- gas-phase reaction Hf(NMe2)3(Me-amd) → Hf(NMe2)3 + Me-amd, Me-amd: N,N'-dimethylacetamidinato: PBE0-D3(BJ) shortest Hf-N distance to the leaving ligand in the reactant 2.203 Å, longest Hf-N distance to the leaving ligand in the reactant 2.302 Å, total Wiberg-Mayer bond order to the leaving ligand 0.96, Bader charge on the leaving ligand in the reactant -0.67 e, electronic dissociation energy to unrelaxed fragments 522 kJ/mol